| crystal | symmetry | functional | net magnetic moment [μB per atom] |
|---|---|---|---|
| RbCuSi2 | Fd-3m | r2SCAN meta-GGA | 0.00 |